Computed values

Calculations on Hf6GeBi2 (space group P-6) with PET-MAD-S 1.6 (machine-learned potential) yield a heat of formation of -0.29 eV atom⁻¹. With WC, we obtain for ordered LaYMgAl0.5Ga0.5 (space group Pma2) (2 + 2 superlattice) (remark: doubtful: it includes the strain energy of another functional's geometry) a heat of formation of -0.29 eV atom⁻¹. Calculations on ordered RbTe0.5Se0.5S2 (space group P1) with LDA (remark: doubtful: it includes the strain energy of another functional's geometry) yield a heat of formation of -0.59 eV atom⁻¹. With LDA, we obtain for ZrTa2NiSi4 (space group Pm) (remark: doubtful: it includes the strain energy of another functional's geometry) a heat of formation of -0.49 eV atom⁻¹. With MS2, we obtain for Zr4FeCo (space group I422) (remark: doubtful: it includes the strain energy of another functional's geometry) a heat of formation of -0.19 eV atom⁻¹. With PBEsol, we obtain for Zr4IrCu (space group P4/mmm) a heat of formation of -0.35 eV atom⁻¹. Calculations on Ir3NiAu (space group P2/c) (2 + 2 superlattice) with r2SCAN yield a heat of formation of 0.17 eV atom⁻¹. Calculations on cubic BaPbO3 (space group Pm-3m) with LDA (remark: doubtful: it includes the strain energy of another functional's geometry) yield a heat of formation of -2.08 eV atom⁻¹. Calculations on V2Pd (space group P4/nmm) with PBEsol yield a heat of formation of -0.19 eV atom⁻¹. With PBEsol, we obtain for Pd2B (space group Pnnm) a heat of formation of -0.29 eV atom⁻¹. With MACE-MPA-0 (machine-learned potential), we obtain for Sc2AgCu (space group Cmcm) a heat of formation of -0.26 eV atom⁻¹. With RPA@r2SCAN, we obtain for YGaCO (space group P63mc) a heat of formation of -1.58 eV atom⁻¹. Calculations on BaHOCl (space group P6_3mc) with PBEsol+D3(BJ) yield a heat of formation of -2.37 eV atom⁻¹. In the lab, BaCl2Ba(OH)2 (phase not stated) shows a formation enthalpy of -1824.4 kJ/mol (298 K). Calculations on ZnSnTe2 (space group R-3m) (1 + 1 superlattice) with SG4 yield a heat of formation of -0.23 eV atom⁻¹. Calculations on ordered YSi1.5Ge1.5 (space group C2/m) (2 + 2 superlattice) with MACE-MPA-0 (machine-learned potential) yield a heat of formation of -0.39 eV atom⁻¹. Calculations on SrLaAu4Sn4 (space group P4mm) (1 + 1 superlattice) with SCAN (remark: doubtful: it includes the strain energy of another functional's geometry) yield a heat of formation of -0.76 eV atom⁻¹. With TPSS, we obtain for AgGaS2 (space group P-4m2) a heat of formation of -0.45 eV atom⁻¹. In the lab, AgGaS2 (I-42d) shows a formation enthalpy of -302.8 kJ/mol (298 K, EMF). With PBEsol, we obtain for NbNiGe (space group Pnma) a heat of formation of -0.58 eV atom⁻¹. Calculations on BiTaO4 (space group P2/c) with MS2 (remark: doubtful: it includes the strain energy of another functional's geometry) yield a heat of formation of -2.19 eV atom⁻¹. Calculations on VPdIr4 (space group C2/m) with OFR2 (remark: doubtful: it includes the strain energy of another functional's geometry) yield a heat of formation of -0.17 eV atom⁻¹. With SCAN+rVV10, we obtain for CrRh3Zn2 (space group P4/mmm) (remark: doubtful: it includes the strain energy of another functional's geometry) a heat of formation of -0.32 eV atom⁻¹. With r2SCAN, we obtain for Fe2PtNi3 (space group P4/mmm) (remark: doubtful: it includes the strain energy of another functional's geometry) a heat of formation of -0.07 eV atom⁻¹. Calculations on ZrTiIr6 (space group R-3m) (2 + 2 superlattice) with r2SCAN yield a heat of formation of -0.80 eV atom⁻¹. With PBEsol, we obtain for BaAgBi (space group P6_3/mmc) a heat of formation of -0.67 eV atom⁻¹. Calculations on ordered Ta0.5Nb0.5RuCoPt (space group Pmmm) (2 + 2 superlattice) with OFR2 (remark: doubtful: it includes the strain energy of another functional's geometry) yield a heat of formation of -0.40 eV atom⁻¹. Calculations on CoRuCuAl2 (space group Pmn2_1) (2 + 2 superlattice) with PET-OMat-S (machine-learned potential) yield a heat of formation of -0.35 eV atom⁻¹. Calculations on Ga2B2P3Sb (space group P3m1) with HSE06 (remark: doubtful: it includes the strain energy of another functional's geometry) yield a heat of formation of -0.03 eV atom⁻¹. Calculations on VCuAl (space group P4/nmm) with PET-OMat-S (machine-learned potential) yield a heat of formation of -0.19 eV atom⁻¹. Calculations on ordered BaGa3Si0.5Ge0.5 (space group Amm2) (1 + 1 superlattice) with PET-MAD-S 1.6 (machine-learned potential) yield a heat of formation of -0.45 eV atom⁻¹. With PBEsol, we obtain for CrFePt2 (space group Pmm2) (remark: not the ground state; doubtful) a heat of formation of -0.17 eV atom⁻¹. Calculations on MgAlGaSe4 (space group P2) (2 + 2 superlattice) with PBEsol yield a heat of formation of -0.84 eV atom⁻¹. Calculations on Mo2B3 (space group Cmcm) with r2SCAN+SOC (remark: doubtful: it includes the strain energy of another functional's geometry) yield a heat of formation of -0.39 eV atom⁻¹.